DFT results

Within r2SCAN+rVV10, amorphous Al$_{2}$O$_{3}$ with OH (rearranged, 1.8 HF adsorbed per nm²) (cell area 1.11 nm²) (remark: a rebuilt layer, which a real surface needn't reach; from a provisional projection; one patch of a glass that a learned potential made) is found to have a mean H-O ICOHP (added H bonded to 1 O) of -9.27 eV and a mean H-O bond order ICOBI (added H bonded to 1 O) of 0.78.